Calculated properties

- orthorhombic ordered In0.2Ga0.8As0.2Sb0.8 (Imm2, #44): hybrid DFT (HSE06) computed E_gap 0.64 eV
- Sr4Ni4Sn2SiGe5 (Cm): hybrid DFT (HSE06) computed E_gap 0.00 eV
- Sr2UCu2S5 (C2/m), (010) surface, 3.9 Å film: HSE12 computed E_gap 2.99 eV
- Hf2ZrC2N (P3m1): hybrid DFT (HSE06) computed E_gap 0.00 eV
- orthorhombic Au4CuGa2 (Pbam, #55), (110) surface, 10.9 Å slab: DFT (r2SCAN) computed E_gap 0.00 eV
- cubic NbIrCuAl (F-43m, #216), (110) surface, 6.5 Å slab: DFT (LDA) computed E_gap 0.00 eV
- tetragonal CoAl3 (P4_2/mnm, #136), (100) surface, 12.4 Å slab: hybrid DFT (HSE06) computed E_gap 0.00 eV
- monoclinic KTcO3 (P2_1/m, #11), (001) surface, 19.6 Å slab: DFT (r2SCAN) computed E_gap 1.18 eV